First-principles data

According to r2SCAN+rVV10, the etch step CH2F2(g) → CH2F (on 1 Cu) + F (on 1 Cu), with the surface's Cu-Cu and Cu-Cu formed (CH2F2 breaking its C-F bond) on pristine Cu₂O(111) (simulation cell of 1.24 nm²) (remark: the saddle covers only a later part of the step; the surface is metastable, as it has a lower form; charges from the smooth valence density) has a net Bader charge on the Cu atom involved in the reaction at the transition state of 0.58 e, a net Bader charge on the O atom involved in the reaction at the transition state of -1.04 e, a net Bader charge on the C atom involved in the reaction at the transition state of 0.64 e and a net Bader charge on the F atom involved in the reaction at the transition state of -0.64 e.